According to r2SCAN meta-GGA, NiGeAs4 in P2_1/c, no. 14 has an average interband ε₂ between 800 and 2500 nm of 39.
According to r2SCAN meta-GGA, Ba3Pd4Al7 in C2/m, no. 12 has an imaginary part of the interband dielectric function at 0.5 eV of 86, an imaginary part of the interband dielectric function at 0.75 eV of 47, an imaginary part of the interband dielectric function at 1 eV of 31, an imaginary part of the interband dielectric function at 1.25 eV of 24, an imaginary part of the interband dielectric function at 1.5 eV of 17 and an imaginary part of the interband dielectric function at 2 eV of 9.7.